First-principles data

Q: What does r²SCAN+rVV10 give for the reaction SnH2* → SnH* + H* (decomposition of an adsorbed fragment; the group's H moves to a surface Ge atom that is two bonds from its site) bridging the two atoms of one dimer (Ge and Ge) on otherwise clean Si(001)-2×1, with its top layer of Ge (2.36 nm² cell) (remark: so low a frequency is only rough)?
A: The lower bound on the magnitude of the TS imaginary frequency is 96 cm-1.